DFT results

We ran PBEsol on substitutional Si on W sites at the (112)[1-10] symmetric tilt grain boundary of C11b-WSi2 (0.82 nm² per antisite atom) (remark: not checked against measurements) and found that its Rice-Wang change in the work of separation per antisite atom (negative if embrittling) (antisite atom at its most stable site on either fracture surface) is -1.63 eV.
When a C atom (in C6H17HfN2O; bonded to 3 H and N; one of 2 alike) of the adsorbed product of the step O-Hf(NEtMe)3* + H2O → O-Hf(NEtMe)2(OH)* + HNEtMe (earlier: Hf(NEtMe)4 binds at O-H and loses NEtMe as HNEtMe) on hydroxyl-covered monoclinic HfO2(001) with a bridging OH density of 7.6 × 10¹⁴ cm⁻² (θ = 0.95 nm⁻²) is calculated with r²SCAN ΔSCF on r²SCAN+rVV10 geometries (remark: not checked against measurements; the product may have lower forms), the core-level C 1s binding-energy shift (relative to C bonded to 3 H and N in gaseous Hf(NEtMe)4) is -0.46 eV, the initial-state part of the C 1s shift (relative to C bonded to 3 H and N in gaseous Hf(NEtMe)4) is 0.22 eV and the final-state (screening) part of the C 1s shift (relative to C bonded to 3 H and N in gaseous Hf(NEtMe)4) is -0.68 eV.
When Ga on Ni's site in B2 NiAl (space group Pm-3m) is calculated with PBEsol (remark: not checked against measurements), the change in formation energy at a hydrostatic volume change of -1.5% is 107 meV, the change in formation energy at a hydrostatic volume change of +1.5% is -106 meV, the change in formation energy at -2% biaxial strain in the (001) plane is 87 meV, the change in formation energy at +2% biaxial strain in the (001) plane is -114 meV, the change in formation energy at -1% strain under uniaxial stress along [100] is 12 meV and the change in formation energy at +1% strain under uniaxial stress along [100] is -17 meV.
We ran r²SCAN+rVV10 on one He atom in non-crystalline SiO2 (in the ring of 6 Si and 6 O forming one cell's limiting constriction, whose centre lies 2.31 Å from the nearest atom of the undistorted network, shortest contact 2.47 Å for He···O) (remark: a learned potential made the glass) and found that its length of the hop over the barrier is 4.3 Å, its largest net move of an atom of the glass in the hop over the barrier is 0.1 Å, its barrier of that single hop from its shallower side (at coarser settings) is 0.15 eV and its barrier of that single hop from its deeper side (at coarser settings) is 0.16 eV.